HSE06 on r2SCAN geometries run on amorphous InGaZnO4, In atom (neighbours O at 2.08, 2.19, 2.21, 2.22 and 2.42 Å; nearest metal Zn at 2.95 Å; 2.14 Å from the defect) with the most spin in its sphere at an O vacancy (charge +1; the missing O was bonded to 1 In and 3 Zn; nearest metals Zn at 1.9 Å, Zn at 2.1 Å, In at 2.1 Å, Zn at 2.5 Å and Ga at 3.3 Å) (remark: not checked against measurements; a learned potential made the glass; it may ionize in a larger cell; this method's Ga and In couplings were 30 to 70% too small in two measured radicals; the isotropic part lacks core polarization; this form is never the stable one in HSE06) finished: isotropic ¹¹⁵In hyperfine coupling = 2515 MHz, principal ¹¹⁵In hyperfine value (smallest in size) = 2464 MHz, principal ¹¹⁵In hyperfine value (middle in size) = 2466 MHz, principal ¹¹⁵In hyperfine value (largest in size) = 2616 MHz